Simulation summary

| Formula | Space group | Case | Functional | Remark | Result |
|---|---|---|---|---|---|
| Si | Fd-3m | interstitial H at the intrinsic stacking fault on (111), charge +1, relative to its lowest site in the bulk | HSE06 on r²SCAN geometries (VASP) | not checked against measurements | segregation energy at a site with 2 silicon neighbours, 1.6 Å from the fault centre -0.033 eV |
| the gas-phase ligand exchange RhF6 + Al(CH3)3 → Rh(CH3)F5 + Al(CH3)2F | - | - | ωB97X-D3(BJ) | - | first reactant's reacting Rh–F bond length 1.81 Å; Mayer's bond order for the reacting rhodium-fluorine bond in the first-listed reactant 0.90; Hirshfeld atomic charge on rhodium in reactant 1 1.05 e; second reactant's reacting Al–C bond length 1.96 Å; Mayer bond order of the second reactant's reacting aluminum–carbon bond 1.05; Al Hirshfeld charge (reactant 2) 0.59 e |
| the aqueous cleavage of the Si-H bond of Si(AsH2)(SiH3)(OH)-H (a cluster model of silicon with arsenic) by OH⁻ | - | 3 further explicit waters, etchant at 1 mol/L, associative path | r²SCAN-D4/SMD//B3LYP-D4 | this method missed its lab check | ΔG‡(25 °C, largest rise from reactants or any earlier minimum) 56.2 kJ/mol; log10(k_Eyring/s⁻¹) per bond at 25 °C with 1 mol/L etchant 2.9 |
| clean Ir(111) | - | surface Ir atom (bonded to 9 Ir, and to O and C of the adsorbate; 0.1 Å above the adsorbate-free surface's top heavy atom) beside intact adsorbed CoCp(CO)2, surface coverage 0.98 nm⁻² | r²SCAN on r²SCAN+rVV10 geometries | partly dissociated, with a bond stretched by over 18%; at best metastable, as a reacted form is lower | atoms-in-molecules (AIM) charge on Ir in the ground state 0.16 e; Q_Bader of Ir (final state, incl. core-hole charge) 0.00 e |
| elementary step NH₃* + I* → NH₂* + HI* on Rh(111) | - | - | optB88-vdW//rev-vdW-DF2 | the same calculation in rev-vdW-DF2 missed its lab check; only an estimate, as no saddle converged | transition-state energy relative to the separately adsorbed reactants 2.61 eV |
| Mo(110), with half a layer of O in threefold hollows (2×1) | - | C atom (bonded to 2 H, C and Ru) of intact adsorbed RuCpEt(CO)2, coverage 0.89 per nm² | PBEsol ΔSCF on r²SCAN+rVV10 geometries | not checked against measurements | core-level C 1s binding-energy shift (relative to C bonded to 2 H, C and Ru in gaseous RuCpEt(CO)2, after adding the adsorbate-free surface's work function) -0.98 eV |
| amorphous HfO₂ surface bearing 6.7 OH groups per nm² | - | reaction [C2H3O2]* + Ru(tmm)(CO)3 → [C2H3O2]Ru(tmm)(CO)2* + CO (Ru(tmm)(CO)3 = tricarbonyl(trimethylenemethane)ruthenium) at a full inhibitor layer of acetic acid (bound by AcOH + OH* → C2H3O2* + H2O; 6.7 per nm²), 1.19 nm² of surface per supercell | rev-vdW-DF2//r²SCAN+rVV10 | not checked against measurements; an unconfirmed saddle; one patch of a glass that a learned potential made | transition-state energy referenced to the reactants at infinite separation 1.34 eV; activation energy Ea referenced to the adsorbed state 1.90 eV |
| CH3C(CH)O adsorbed on Si-terminated NiSi2(111) | - | - | rev-vdW-DF2 | - | shortest interfacial C–Si bond, adsorbate C to surface Si 1.86 Å; shortest interfacial O–Si bond, adsorbate O to surface Si 1.69 Å; maximum C–H bond distance in the adsorbate 1.10 Å; longest intra-adsorbate C-C bond length 1.50 Å; C–O bond length in the adsorbate 1.36 Å |
| a 4-atom Cu cluster on bare bixbyite In2O3(111) | - | lowest form found, unreacted with the surface | r²SCAN+rVV10 | this method missed its lab check | −E_form per atom of the adsorbed cluster, relative to isolated adatoms (positive = stable) 0.16 eV; dissociation energy for loss of one atom as an isolated adatom 0.32 eV; energy per atom relative to the bulk metal 1.12 eV; mean adsorption energy per atom relative to free atoms (positive = exothermic) 3.02 eV |
| zinc-blende SiC (3C, F-43m) with 3.12% N substitution on the C sublattice (1.5×10²¹ dopants/cm³) | - | periodically doped with neutral impurities, r2SCAN cell parameters from before doping, excluding SOC | HSE06 on r²SCAN geometries | not checked against measurements | zone-folding-corrected Fermi velocity ratio vF(doped)/vF(undoped band) 1.01; unfolded-band spectral weight at kF 93 %; relative N weight in the band's Fermi-surface states 2.4 %; fraction of the band on the replaced host atom prior to doping, at the Fermi surface 0.9 % |
| wurtzite GaN | P63mc | Mg on Ga's site next to a vacancy of N, charge +1, spin 1/2, about Cs symmetry, nucleus: Ga with 3 N at 1.89 to 1.90 Å, with the most spin, mean of 2 alike | PBEsol on HSE06 geometries | this charge is never the stable one; the isotropic part lacks core polarization | gallium-69 contact hyperfine constant 122 MHz; anisotropic part (A∥ − a_iso)/2 of the ⁶⁹Ga hyperfine interaction 30.4 MHz |
| solid Ti(C14H18Si2)(NEt2)2 (C14H18Si2 has SMILES C[Si]1(C)c2ccc[c-]2[Si](C)(C)c2ccc[c-]21) | - | molecular crystal, SG P21/c, 4 f.u./primitive cell, hypothetical packing modeled on the Zr analog | rev-vdW-DF2 | this method missed its lab check on differences between like compounds; the molecule's bonding changes as it leaves the crystal; this functional's sublimation energies depend on the pseudopotentials | sublimation energy at 0 K without ZPE 120.0 kJ/mol; enthalpy of sublimation at 298 K, estimated as the static sublimation energy minus 2RT 115.1 kJ/mol; energy required to separate the crystal into isolated molecules frozen at their crystal geometry 154.5 kJ/mol; energy of the gas-phase optimised molecule relative to the isolated molecule in its crystal conformation -34.4 kJ/mol |
| gaseous 2-butyne | - | C atom (bonded to 3 H and C; one of 2 alike), free molecule | HSE06 ΔSCF on r²SCAN+rVV10 geometries | - | C 1s ionization potential (IP, relative to vacuum, aligned to one experimental line) 291.42 eV; ΔBE(C 1s) vs. gas-phase CH₄ (reference C bonded to 4 H) 0.58 eV |
| Ru(0001), with a quarter layer of O in hcp hollows (2×2) | - | C atom (bonded to 3 H and N; C-N 1.42 Å; one of 2 alike) of intact adsorbed HfCp(NMe2)3, coverage 0.99 per nm² | r²SCAN ΔSCF on r²SCAN+rVV10 geometries | its lab check passed, but had no case like this | C 1s core-electron binding energy (CEBE) from EF on a scale anchored to one measured line 285.03 eV |
| acid hydrolysis of the Si–N bond of SiF₂-NH in the SiF₂NH(SiH₂NH)₂ ring (silicon nitride cluster model) with H₃O⁺ in aqueous solution | - | 3 additional explicit water molecules, 1 M etchant, associative mechanism | LC-ωPBE-D3(BJ)/SMD//B3LYP-D4 | this method missed its lab check | Gibbs free energy of the product complex relative to the separated reactants at 25 °C -56.1 kJ/mol |
| m-ZrO₂ | - | Re_Zr center, net magnetization 1 μB (q = -4), 0 μB (q = -5) | r2SCAN | one charge is never the lowest (negative U); the host also self-traps holes; such energies were too low in their lab check | vertical transition energy for radiative hole capture, initial charge state -5 3.38 eV |